Calculations on MeOH adsorbed on amorphous HfO2 with 6.7 F per nm² (0.84 intact molecules per nm²) with r2SCAN+rVV10 (remark: one small patch, and a learned potential made the glass; the surface is metastable, as it has a lower form; a bond of the surface opens) yield a shortest bond length between an O atom of the adsorbate and an Hf atom of the surface of 2.21 Å, a min. d(H···F), H-bond with the adsorbed molecule's O-H as the donor of 1.64 Å, a largest change in O-H bond length on adsorption of 0.023 Å, a largest change in C-O bond length on adsorption of 0.022 Å and a largest change in C-H bond length on adsorption of -0.006 Å.